First-principles data

1. rhombohedral RhCaF6 in No. 148: DFT (r2SCAN) elongation of the equilibrium shape 1.14, flatness of the equilibrium shape 1, mean surface energy of the equilibrium shape 0.30 J/m², formation energy of a 5 nm particle -2.632 eV per atom